Computed values

r2SCAN meta-GGA gives rhombohedral Al₄Zr₂C₅ (#166) a density of states within about 0.4 eV of the Fermi level of 0.151 states/eV per atom.

HSE03 predicts that a (100)-oriented orthorhombic SrMgPtGa₂ surface (#44) (slab thickness = 4.4 Å) has a work function of 2.8 eV.

DFT (PBEsol) gives a (001)-oriented monoclinic Fe₃Pt₂Pd surface (#10) (slab thickness = 19.6 Å) a net moment of 1.6 μB/atom.

vdW-DF2 predicts that InGa2Al3Sb4P2 (P1) (remark: doubtful: it includes the strain energy of another functional's geometry) has an energy of mixing from InGa2Al3Sb6 and InGa2Al3P6 in the R3 structure of 50.29 meV/atom.

optPBE-vdW gives Fe_Nb in Nb (1 of 32 replaced) a density of states within about 0.4 eV of the Fermi level of 1.367 states/eV per atom.

HSEsol gives a (100)-oriented orthorhombic CaPb₄S₅ surface (#71) (slab thickness = 8.3 Å) a calculated band gap of 2.2 eV.

HSEsol predicts that a neutral H interstitial in HfTiBr6 (P-31m) (24-atom cell) has a net spin moment of the cell of 3 μB and a largest spin moment on one atom of 1.492 μB.

r2SCAN+rVV10 gives a (112̄0)-oriented trigonal LaPbSbO₆ surface (#149) (slab thickness = 8.2 Å) (remark: doubtful: it includes the strain energy of another functional's geometry) a surface energy of 1.4 J/m2.

DFT-LDA predicts that monoclinic Y₄In₂O (#11) has a density of states within about 0.4 eV of the Fermi level of 0.718 states/eV per atom.

r2SCAN meta-GGA gives Zn_Mg× (next to 1 Ir, 3 Mg and 12 Zn) in trigonal Mg₃IrZn₈ (#156) (periodic cell with 36 atoms) a mean outward shift of the defect site's first shell of neighbours of -0.010 Å and a largest shift of a host atom of 0.061 Å.

r2SCAN+D3(BJ) gives a sheet of SnTeS4 (P2/m) (4 layers) a calculated smallest direct gap of 1.172 eV.

r2SCAN meta-GGA gives V_Si× in hexagonal Ti₅Si₃O (#193) (periodic cell with 36 atoms) a density of states within about 0.4 eV of the Fermi level of 0.575 states/eV per atom.